Simulation summary

a-In–Ga–Zn–O with cation ratio In:Ga:Zn = 1:3:2, O atom (of a hydroxyl; neighbours Zn at 2.01 Å (which has 4 O), In at 2.21 Å (5 O), Zn at 2.23 Å (4 O); H at 0.971 Å; 0.97 Å from the defect) at interstitial H (charge +1; as a hydroxyl; nearest metals Zn at 2.4 Å, In at 2.5 Å, Zn at 2.6 Å, Ga at 2.8 Å and Zn at 3.5 Å)
functional: DFT-r2SCAN
remark: not checked against measurements; a learned potential made the glass; without the cell's charged background, about 0.2 eV higher per unit of positive charge; with the core hole its sign may differ
initial-state O 1s core-level binding energy shift relative to the O average in the defect-free film: 0.99 eV
O 1s binding energy shift in the initial-state approximation, relative to the same atom without the defect: 1.97 eV